{"formula": "CaPd2Zn10", "sg": "No. 69", "xc": "r²SCAN", "ε2 at 3 eV excluding the intraband (Drude) term": 8.6, "ε2 at 5 eV excluding the intraband (Drude) term": 4.7}
{"formula": "RbAgH2", "sg": "No. 122", "xc": "r²SCAN", "principal component of the electric field gradient at the rubidium site [×10²¹ V/m²]": 0.48, "EFG asymmetry parameter η at the Rb site": 0.00, "magnitude of the Rb quadrupole coupling constant [MHz]": 1.56, "highest pure quadrupole resonance frequency of rubidium [MHz]": 0.782, "principal component of the electric field gradient at the silver site [×10²¹ V/m²]": 1.52, "EFG asymmetry parameter η at the Ag site": 0.00}
{"formula": "Cu2WO4", "sg": "P-1", "xc": "r²SCAN", "average Bader charge of Cu [e]": 0.73, "average Bader charge of W [e]": 3.02, "average Bader charge of O [e]": -1.12}
{"formula": "K2GaNpCl6", "sg": "No. 146", "xc": "r²SCAN+U", "depth of the other spin channel's band edge below the valence band maximum [eV]": 1.10, "energy of the other spin channel's band edge above the conduction band minimum [eV]": 0.72}